compound	symmetry	system	functional	remark	result
amorphous HfSiO4	-	one N2 molecule, at one cell's lowest site, centred 2.97 Å from the nearest atom of the undisturbed glass, closest contact N to O 2.84 Å, at rest	r²SCAN+rVV10	a learned potential made the glass	highest harmonic normal-mode frequency of the gas species with the glass network fixed 2490 1/cm; 2nd highest harmonic vibrational wavenumber of the guest in the rigid glass 170 1/cm; harmonic wavenumber ν̃ of the 3rd highest guest mode in a rigid glass matrix 160 1/cm; harmonic wavenumber ν̃ of the 4th highest guest mode in a rigid glass matrix 110 1/cm; harmonic wavenumber ν̃ of the 5th highest guest mode in a rigid glass matrix 90 1/cm; harmonic wavenumber ν̃ of the 6th highest guest mode in a rigid glass matrix 50 1/cm
substitutional N on the O site in amorphous In-Zn-O (In:Zn = 1:1)	-	at an O site originally bonded to In at 2.10 Å, In at 2.14 Å, In at 2.17 Å, In at 2.18 Å, Fermi level at the conduction band minimum, against ½N2 and ½O2	DFT (r2SCAN)	a learned potential made the glass; not checked against measurements, and a related check on crystals missed; a single hole may be bound too weakly; one site in one model	formation energy in charge state 0 4.96 eV
bare TiN(100) slab	-	reaction Hf(NMe2)4 → C8H23HfN4* + H* (by C-H scission, on the surface's metal atoms; Hf(NMe2)4 = tetrakis(dimethylamido)hafnium) at a full inhibitor layer of aniline (bound by aniline → C6H6N* + ½ H2; 4.5 per nm²), 1.78 nm² cell	r²SCAN+rVV10	not checked against measurements; from a constrained structure, not a true saddle; its electronic state is in doubt	energy barrier with respect to the adsorbed state 3.49 eV
low-density amorphous InGaZnO4 (5.24 g/cm³)	-	O atom (bonded to 1 In and 2 Ga; 2.97 Å from the defect) at an O vacancy holding one H (charge +1; as H on metal; the missing O was bonded to 2 Ga and 2 Zn; nearest metals Ga at 1.8 Å, Ga at 1.9 Å, Zn at 2.6 Å, Zn at 3.3 Å and Zn at 3.6 Å)	HSE06 on r²SCAN geometries	such values missed their lab check; a learned potential made the glass	¹⁷O quadrupolar coupling constant C_Q 5.26 MHz
orthorhombic Ni2Si	Pnma	point defect Si_Ni, the 4c Ni site whose nearest neighbor is Si at 2.32 Å	r²SCAN + dilute-defect thermodynamics	not checked against measurements	effective defect formation energy in the stoichiometric compound at low temperature 2.46 eV
gas-phase ion-pair formation e⁻ + Sn(nBu)Cl2 → SnCl2⁻ + nBu⁺ (rearranged) + e⁻	-	-	PBE0-D3(BJ)//ωB97X-D3(BJ)	not checked against measurements	thermodynamic threshold (T = 0 K) 6.35 eV
the reaction AlH(Me-amd)* → AlH* + Me-amd* on Al-terminated RuAl(100)	-	Me-amd: N,N'-dimethylacetamidinate	r²SCAN+rVV10//rev-vdW-DF2	this method puts whole depositions too far uphill	ΔrE for separately adsorbed species 0.07 eV
orthorhombic HfO2	Pca21	nearest-neighbor Mg_Hf–V_O pair, in its lowest form at each charge	DFT (r2SCAN)	the supercell may bias an open shell's anisotropy; not checked against measurements	minimum principal component of the elastic dipole tensor, charge state -1, Fermi level at the valence band maximum (positive for expansion) -3.7 eV; elastic dipole tensor, middle principal component, q = -1, EF at VBM, positive if the defect expands the lattice 1.6 eV; maximum eigenvalue of the elastic dipole tensor Pij for q = -1 and EF = E_VBM (positive = expansive) 4.0 eV
Cu on Ir(100) in pseudomorphic registry	-	-	r²SCAN+rVV10	this method missed its lab check on wetting	energy cost per film atom of growing monolayer 1 from strain-free bulk metal (negative when wetting is favoured) -0.56 eV; energy per atom to add ML 2, referenced to strain-free bulk metal 0.06 eV; energy per atom to add ML 3, referenced to strain-free bulk metal -0.01 eV; energy per unit area to cover the bare substrate with one monolayer taken from the bulk metal -1.22 J/m2; Eb per atom at 1 ML vs. free atoms (positive = bound) 4.70 eV; subsurface burial energy of the first monolayer, per atom (negative if burial is favored) 1.11 eV
dissociative ionization of gaseous BCl2(NSi2H6) by electron impact to give BCl2, rearranged NSi2H6⁺ and 2 outgoing electrons	-	-	ωB97M-V//ωB97X-D3(BJ)	not checked against measurements	thermodynamic threshold (T = 0 K) 11.64 eV
a-SiCN:H with 39 at.% H (modeled as Si36N22C28H54)	-	one Kr atom, at one cell's bottleneck, centred 1.09 Å from the nearest atom of the undisturbed glass, closest contact Kr to H 2.51 Å, at the transition state	r²SCAN+rVV10	the glass is a bond-switching model	Kr Bader charge 0.00 e; maximum host-atom displacement 1.75 Å; energy cost of deforming the glass 0.57 eV
gas-phase electron-impact dissociative ionization e + TaF2Cl2 → TaFCl2⁺ + F + 2e	-	-	PBE0-D3(BJ)//ωB97X-D3(BJ)	not checked against measurements	thermodynamic threshold (T = 0 K) 13.49 eV
gas-phase reaction SiH3(NEt2) + HF → SiH3F + HNEt2	-	-	PBE0-D3(BJ)	-	imaginary frequency of the transition state (absolute value) 455 1/cm; F-H distance of the breaking bond at the TS 1.269 Å; Si-N distance of the breaking bond at the TS 1.841 Å; forming N-H bond length in the transition state 1.160 Å; forming Si-F bond length in the transition state 2.268 Å
free pair of neutral chlorine and lutetium atoms	-	lowest electronic state found, head-on collision, by centre-of-mass energy	scalar-relativistic CCSD(T)	not checked against measurements; less sure, as one determinant describes the pair poorly	internuclear separation at closest approach for E = 100 eV 1.056 Å
bare AlN(10-10)	-	surface Al atom (bonded to 3 N, and to C of the adsorbate; level with the adsorbate-free surface's top heavy atom; one of 2 alike) beside intact adsorbed RuCp2, coverage 1.08 per nm²	HSE06 ΔSCF on r²SCAN+rVV10 geometries	its lab check passed, but had no case like this; partly dissociated, with a bond stretched by over 18%	Al 2p3/2 core-level shift with respect to the substrate line 0.44 eV
Ag_Al substitution at the (101)[010] STGB in θ-CuAl2	-	1.08 solute atoms per nm²	PBEsol + Landauer transport	the same calculation in r2SCAN missed its lab check on pure metals' clean boundaries; a lower structure of the clean boundary exists; may not be converged	solute contribution to the specific grain boundary resistance -0.029 fΩ m²; RA 0.608 fΩ m²; average probability of electron reflection 38.1 %; Landauer conductance per unit cross-sectional area 0.6260 ×10¹⁵ S/m²